With PBEsol, we obtain for neutral V_{Lu} (next to 2 S and 4 Se) in Lu₄Se₃S (Pm-3m, No. 221) (vs. pure elements, 32 atoms/cell) a formation enthalpy of 0.07 eV.
Calculations on neutral antisite vanadium on the La sublattice in MgLa₂VO₆ (R-3, No. 148) (vs. pure elements, 30 atoms/cell) with r²SCAN yield a formation enthalpy of 4.92 eV.
With r²SCAN, we obtain for neutral Be_{B} (site 3 of 3) in BeB₂C₂ (Pmmn, No. 59) (vs. pure elements, 40 atoms/cell) a formation enthalpy of 2.82 eV.
Calculations on neutral Ge_{Si} (site 1 of 7) in Ge₃Si₇C₂ (P3m1, No. 156) (vs. pure elements, 36 atoms/cell) with HSE06 (remark: doubtful: it includes the strain energy of another functional's geometry) yield a formation enthalpy of 0.18 eV.